Computed values

1. magnesium plutonium nitride (Mg₂PuN₃) (Pnma): r2SCAN mean Bader charge on magnesium atoms 1.71 e, mean Bader charge on plutonium atoms 2.04 e, mean Bader charge on nitrogen atoms -1.82 e